First-principles data

Task: estimate the r²SCAN+rVV10 result for the etch step (*Ge)2(*GeF)SiF + F2(g) → (*Ge)2SiF2 + *GeF2 (F2 breaking the Si-Ge dimer bond; Ge in place of three of the site's Si neighbours) on Si(100)-(2×1), with one F on each dimer atom (1.18 nm² cell).
Answer: zero-point correction to the reaction energy (from the separated reactants to the product) 0.07 eV

Q: What does r²SCAN+rVV10 give for the etch step (*O)2Si(CH3)2 + HCl(g) → (*O)2SiCl(CH3) + CH4(g) (HCl replacing CH3) on a-SiO2 surface at a coverage of 4.1 Si-CH3 nm⁻² (attack on the 1.84 Å bond of the Si with pre-reaction bonds to O (1.64, 1.65 Å) and C (1.84, 1.85 Å), in a cell of 1.45 nm²) (remark: may include the release of crowding strain; one patch of a glass that a learned potential made; one site of one small amorphous model)?
A: The zero-point correction to the reaction energy (from the separated reactants to the separated products) is 0.04 eV.